Calculated properties

Compound & Symmetry & Theory & E$_{form}$ [eV/atom] \\
\hline
Li$_{2}$TaBiO$_{6}$ & R3 & r²SCAN & -2.16 \\